First-principles data

According to revTPSS, HfN (hafnium nitride) (P63/mmc, #194) has a net magnetization of 0.00 μB/atom. According to HSE, Ca4TiN4 (calcium titanium nitride) (P-1, #2) has a net magnetization of 0.00 μB/atom. According to r²SCAN, YCu2Ge2 (yttrium copper germanide) (I4/mmm, #139) has a net magnetization of 0.00 μB/atom. At the DFT-LDA level, Sr2AuGe2 (C2/m) shows a net magnetization of 0.00 μB/atom. At the r²SCAN level, MgB12C2 (Imma) shows a net magnetization of 0.00 μB/atom. According to r²SCAN+rVV10, MgHgTeSe (R3m, #160) has a net magnetization of 0.00 μB/atom. At the r²SCAN level, ScCu2Al (Fm-3m) shows a net magnetization of 0.00 μB/atom. At the r²SCAN level, Na2Sb4O11 (R-3c, #167) shows a net magnetization of 0.00 μB/atom. At the r²SCAN level, AgAuZn2 (Fm-3m) shows a net magnetization of 0.00 μB/atom. At the r²SCAN+U level, LiSr7W16O48 (P1) shows a net magnetization of 0.21 μB/atom. According to r²SCAN+D4, Ag3CuTa8F48 (silver copper tantalum fluoride) (P-1, #2) (remark: the magnetic order is undecided) has a net magnetization of 0.07 μB/atom. At the HSE level, Ag2ZnSnS4 (I-42m) shows a net magnetization of 0.00 μB/atom.